Crystal; Symmetry; Theory; Mean distance from the Cu site to its 8 nearest neighbours [Å]
Ru₄Cu₂NiAl₇; #12; GGA-PBEsol; 2.576